Simulation summary

At the DFT (r2SCAN) level, a C49-TiSi2/Si(111) Schottky contact, with F segregated at the interface shows an interface energy E_int of 0.44 J/m2.
According to DFT (r2SCAN), an Au2Bi/Si(111) Schottky contact has an interface energy E_int of 0.54 J/m2.
According to DFT (r2SCAN), a ZrIr3/3C-SiC(100) Schottky contact has an interface energy E_int of 1.75 J/m2.
According to DFT (r2SCAN), a PdSb/AlP(001) Schottky contact has an interface energy E_int of 0.88 J/m2.
According to DFT (r2SCAN), an IrGa/BP(001) Schottky contact has an interface energy E_int of 0.64 J/m2.
At the DFT (r2SCAN) level, a Sc5Si3/Si(110) Schottky contact, with Te segregated at the interface shows an interface energy E_int of 0.64 J/m2.
According to DFT (r2SCAN), an Ag3Sn/AlN(0001) Schottky contact has an interface energy E_int of 2.00 J/m2.
According to DFT (r2SCAN), CrP2 on 4H-SiC(0001) has an interface energy E_int of 1.82 J/m2.
According to DFT (r2SCAN), Er3Si5 on Si(001), with segregated Pd has an interface energy E_int of 0.46 J/m2.
According to DFT (r2SCAN), a Sc3Si5/AlN(0001) Schottky contact has an interface energy E_int of 1.41 J/m2.
At the DFT (r2SCAN) level, NiGe on 4H-SiC(0001) shows an interface energy E_int of 1.62 J/m2.
According to DFT (r2SCAN), TiRh3 on AlN(0001) has an interface energy E_int of 2.05 J/m2.
According to DFT (r2SCAN), a CoGa3/β-Ga2O3(-201) Schottky contact has an interface energy E_int of 0.90 J/m2.
According to DFT (r2SCAN), a Sc3Si5/SiGe(110) Schottky contact has an interface energy E_int of 0.89 J/m2.
At the DFT (r2SCAN) level, a ZrAg/3C-SiC(100) Schottky contact shows an interface energy E_int of 1.85 J/m2.
According to DFT (r2SCAN), a NbB2/O-terminated diamond(100) Schottky contact has an interface energy E_int of -3.05 J/m2.